Simulation summary

1. C14H26AuF6N10Ni2O4P in P-1, 197Au Mössbauer spectrum: r2SCAN+rVV10 quadrupole splitting (Au) 5.67 mm/s, field gradient Vzz (Au) 53.4 ×10²¹ V/m², field gradient's asymmetry (Au) 0.06
2. IrAsP in P21/c: r2SCAN field gradient Vzz (Ir) 20.6 ×10²¹ V/m², field gradient's asymmetry (Ir) 0.65, quadrupole coupling size (Ir) 406 MHz, highest NQR line (Ir) 216 MHz
3. NbFeRuIr in Pmmm: r2SCAN field gradient Vzz (Ir) 15.8 ×10²¹ V/m², field gradient's asymmetry (Ir) 0.33
4. calcium nitride fluoride in Fd-3m, O-on-F substitution, in the growth limit that most favours this defect: r2SCAN with HSE06 band edges (remark: further charges may be stable) formation energy with Fermi level at valence band top (charge 0) 0.86 eV